DFT results

A Ta-on-vanadium substitution (site 2 of 2) in Mo$_{2}$V$_{2}$S$_{3}$Se$_{5}$ (Pm) (1-in-4 replacement) was studied in rVV10, where its substitution energy equals -0.35 eV. Within r²SCAN, a Si-on-Sb substitution in Gd$_{3}$Cu$_{3}$Sb$_{4}$ (I$\bar{4}$3d) (1-in-16 replacement) is found to have a substitution energy of 1.19 eV.